First-principles data

DFT-r2SCAN gives an In atom (bonded to 4 O; to 5 O without the defect; 3.28 Å from the defect) at an O vacancy holding one H (charge -1; as H on metal; the missing O was bonded to 1 In, 1 Ga and 1 Zn; nearest metals Zn at 1.6 Å, Ga at 2.0 Å, In at 2.5 Å, Ga at 3.2 Å and Zn at 3.7 Å) in reduced-density amorphous InGaZnO4 (ρ = 4.75 g cm⁻³) (remark: not checked against measurements; a learned potential made the glass; metals trap two of the electrons, and in HSE06 such forms are almost never as stable as charge +1; without the cell's charged background, about 0.2 eV higher per unit of positive charge; with the core hole its sign may differ) an initial-state In 1s core-level binding energy shift relative to the In average in the defect-free film of 0.64 eV and an initial-state ΔBE(In 1s) vs. the same atom without the defect of -0.08 eV. DFT-r2SCAN gives an In atom (neighbours O at 2.11, 2.11, 2.13, 2.14, 2.33 and 2.45 Å; nearest metal Ga at 3.01 Å) in amorphous 2:2:1 indium-gallium-zinc oxide (no defects, quench #4) (remark: not checked against measurements; a learned potential made the glass) an initial-state In 1s core-level binding energy shift relative to the In average in the defect-free film of -0.01 eV. DFT-r2SCAN gives an In atom (bonded to 6 O; to 5 O without the defect; 3.10 Å from the defect) at an O vacancy (charge 0; the missing O was bonded to 4 In; nearest metals In at 1.8 Å, In at 2.2 Å, In at 2.9 Å, In at 3.0 Å and In at 3.1 Å) in am-In2O3 (remark: not checked against measurements; a learned potential made the glass; it may ionize in a larger cell; includes a lasting rearrangement of the glass; with the core hole its sign may differ) an initial-state In 1s core-level binding energy shift relative to the In average in the defect-free film of 0.12 eV and an initial-state ΔBE(In 1s) vs. the same atom without the defect of 0.17 eV. DFT-r2SCAN gives an In atom (bonded to 6 O; 3.96 Å from the defect) at interstitial H (charge +1; as a hydroxyl; nearest metals In at 2.6 Å, In at 2.6 Å, In at 2.7 Å, Ga at 2.8 Å and In at 3.0 Å) in amorphous 4:2:3 indium-gallium-zinc oxide (remark: not checked against measurements; a learned potential made the glass; without the cell's charged background, about 0.2 eV higher per unit of positive charge; with the core hole its sign may differ) an initial-state In 1s core-level binding energy shift relative to the In average in the defect-free film of -0.05 eV and an initial-state ΔBE(In 1s) vs. the same atom without the defect of 0.04 eV. DFT-r2SCAN predicts that an In atom (bonded to 6 O; 3.65 Å from the defect) at interstitial H (charge -1; as H on metal; nearest metals In at 1.8 Å, In at 2.1 Å, Ga at 2.9 Å, In at 3.6 Å and In at 3.7 Å) in amorphous 10:1:1 indium-gallium-zinc oxide (remark: not checked against measurements; a learned potential made the glass; usually not the lowest form at this charge; without the cell's charged background, about 0.2 eV higher per unit of positive charge; with the core hole its sign may differ) has an initial-state In 1s core-level binding energy shift relative to the In average in the defect-free film of -0.06 eV and an initial-state ΔBE(In 1s) vs. the same atom without the defect of 0.08 eV. DFT-r2SCAN gives an In atom (bonded to 6 O; 3.67 Å from the defect) at an O vacancy holding one H (charge +1; as H on metal; the missing O was bonded to 1 In, 1 Ga and 1 Zn; nearest metals Ga at 1.7 Å, Zn at 2.1 Å, In at 2.1 Å, In at 3.6 Å and In at 3.8 Å) in amorphous In-Ga-Zn oxide (In:Ga:Zn = 2:1:1) (remark: not checked against measurements; a learned potential made the glass; without the cell's charged background, about 0.2 eV higher per unit of positive charge; with the core hole its sign may differ) an initial-state In 1s core-level binding energy shift relative to the In average in the defect-free film of -0.21 eV and an initial-state ΔBE(In 1s) vs. the same atom without the defect of 0.00 eV. DFT-r2SCAN gives an In atom (bonded to 5 O; to 6 O without the defect; 2.40 Å from the defect) at an O vacancy holding one H (charge +1; as H on metal; the missing O was bonded to 3 In and 1 Ga; nearest metals Ga at 1.8 Å, In at 2.3 Å, In at 2.4 Å, Ga at 3.2 Å and In at 3.3 Å) in amorphous In-Ga oxide (In:Ga = 1:1) (remark: not checked against measurements; a learned potential made the glass; without the cell's charged background, about 0.2 eV higher per unit of positive charge; with the core hole its sign may differ) an initial-state In 1s core-level binding energy shift relative to the In average in the defect-free film of 0.57 eV and an initial-state ΔBE(In 1s) vs. the same atom without the defect of 0.38 eV. DFT-r2SCAN gives an In atom (with a share of the trapped electrons; neighbours O at 2.09, 2.18, 2.19 and 2.43 Å; nearest metal Zn at 2.64 Å; 1.78 Å from the defect) at an O vacancy holding one H (charge -1; as H on metal; the missing O was bonded to 2 In, 1 Ga and 1 Zn; nearest metals Zn at 1.8 Å, In at 1.8 Å, Zn at 2.5 Å, In at 2.7 Å and In at 3.5 Å) in amorphous 4:1:1 indium-gallium-zinc oxide (remark: not checked against measurements; a learned potential made the glass; it may ionize in a larger cell; metals trap two of the electrons, and in HSE06 such forms are almost never as stable as charge +1; without the cell's charged background, about 0.2 eV higher per unit of positive charge; with the core hole its sign may differ) an initial-state In 1s core-level binding energy shift relative to the In average in the defect-free film of 0.12 eV and an initial-state ΔBE(In 1s) vs. the same atom without the defect of -0.11 eV.